We ran r²SCAN on GaSc₆Sb₂ [P-62m] and found that its ΔHf is -0.78 eV/atom.
We ran r²SCAN on Sn₄Ag₃MgBa₂ [P-4m2] and found that its ΔHf is -0.45 eV/atom.
We ran r²SCAN on Pt₉PdRu₂ [P4/mmm] and found that its ΔHf is 0.01 eV/atom.
When Al₄InPt₃La₂ [P-4m2] is calculated with r²SCAN, the ΔHf is -1.03 eV/atom.
We ran r²SCAN+rVV10 on Y₆PTe₅ [C2/m] and found that its ΔHf is -1.67 eV/atom.
We ran r²SCAN+U on K₂FeCO₇P [P2₁/m] and found that its ΔHf is -2.12 eV/atom.
We ran r²SCAN on Co2Sb3Te [Pm] and found that its ΔHf is -0.13 eV/atom.
When Pu₂PdRbS₄ [Cmcm] is calculated with r²SCAN, the ΔHf is -1.71 eV/atom.
We ran r²SCAN on Y₅NS₄ [I4/mmm] and found that its ΔHf is -2.14 eV/atom.
We ran r²SCAN+rVV10 on C₁₂H₁₉NO₆ [P2₁] and found that its ΔHf is -0.35 eV/atom.
We ran r²SCAN on Fe₄P₃ [C2/m] and found that its ΔHf is -0.33 eV/atom.
When Pd₆ZrMg₅ [Immm] is calculated with r²SCAN, the ΔHf is -0.71 eV/atom.
When CrTi3Sb2(PO4)6 [P1] is calculated with r²SCAN+U, the ΔHf is -2.49 eV/atom.
When Mo₃TaTi₂ [Cmmm] is calculated with r²SCAN, the ΔHf is -0.06 eV/atom.
When BaZn₂P₂O₈ [P2₁/c] is calculated with r²SCAN, the ΔHf is -2.51 eV/atom.
When C₁₉H₁₄N₂O₂ [P-1] is calculated with r²SCAN+rVV10, the ΔHf is -0.06 eV/atom.